Calculated properties

[ωB97M-V/SMD//B3LYP-D4 with no outer waters] aqueous-phase [Ba(C2H7O7P2)(H2O)6]+, dodecahedral, singlet, ligand bound by 2 phosphoryl O, protonated at alcohol O and phosphoryl O ×3; ligand, in any protonation state: 1-hydroxyethane-1,1-diphosphonate: intrinsic atomic orbital charge on Ba = 1.82 e, intrinsic atomic orbital charge on the 1-hydroxyethane-1,1-diphosphonate ligand = -0.88 e, mean intrinsic atomic orbital charge per water ligand = 0.01 e, intrinsic atomic orbital charge on the most positive H = 0.446 e